DFT results

| Crystal | Symmetry | System | Functional | Remark | Work function φ [eV] |
|---|---|---|---|---|---|
| In3Mg4 | P63/m | (0001) facet, 13.2 Å thick | HISS | - | 3.73 |
| MoS3SeW | - | Sb_Se center in a sheet, 1 in every 6 substituted | TM | doubtful | 5.35 |
| Ag6CaLa2 | P6/mmm | (10-10) facet, 21.4 Å thick | r2SCAN+SOC | - | 3.37 |
| alpha-AuTi | - | (100) facet, 5.0 Å thick | r2SCAN+SOC | - | 3.88 |
| Al4CuNi5 | P4/mmm | (110) facet, 4.1 Å thick | HSEsol | - | 4.74 |
| Co3Mn | I4/mmm | (100) facet, 5.2 Å thick | r²SCAN | - | 4.42 |
| Hf3RuZn2 | P4/mmm | (110) facet, 9.1 Å thick | r²SCAN | - | 4.34 |
| Bi2InTe4 | R-3m | two-dimensional structure, 2 ML | vdW-DF-cx | - | 4.73 |
| AsFrH | C2/m | (010) facet, 8.6 Å thick | GGA-PBEsol | - | 2.63 |
| Al3Ga2Zn2 | C2/m | (100) facet, 11.4 Å thick | r²SCAN | - | 4.29 |
| CuO4Sr | P-1 | (001) facet, 18.4 Å thick | GGA-PBEsol | - | 4.91 |
| Hf3RuPd2 | - | (110) film, about 9 Å thick, with Pt for the outermost Pd | r²SCAN | - | 4.02 |
| Al2Mo | Cmcm | (001) facet, 7.3 Å thick | SCAN+rVV10 | - | 4.34 |
| Ge2IrNi | Pmc21 | (010) facet, 11.9 Å thick | r²SCAN | - | 4.79 |
| La3RhPt2In3 | P-62m | (10-10) surface, 19.9 Å film | vdW-DF3-opt2 | - | 3.33 |
| Ag2BrCl3 | Pm | two-dimensional structure, 5 ML | HSE06+D3(BJ) | doubtful | 7.22 |
| HfN5VZr3 | I4mm | (110) facet, 6.7 Å thick | r²SCAN | not the ground state | 2.30 |
| Ru3Ta | - | film with its surfaces parallel to the (0001) planes, thickness ~9 Å, Co replacing the outermost Ru atoms | r²SCAN | doubtful | 4.55 |
| CoNi4Pt5 | P4/mmm | (110) facet, 5.7 Å thick | HSE | doubtful | 4.80 |
| AgCu3 | R-3m | (11-20) facet, 4.0 Å thick | AM05 | - | 4.19 |
| Al3Co2 | R-3m | (10-11) facet, 4.7 Å thick | HSE12 | - | 4.13 |
| AgIr2Mg3 | - | film with its surfaces parallel to the (110) planes, thickness ≈ 11 Å, indices referred to the ordered cell, Pd substituted for the outermost Ag | HISS | - | 4.27 |
| Mg2IrZn2 | C2/c | (001) surface, 13.2 Å film | GGA-PBEsol | - | 3.76 |
| Ru3Rh2CoAl6 | Immm | (001) surface, 6.3 Å film | GGA-PBEsol | - | 4.82 |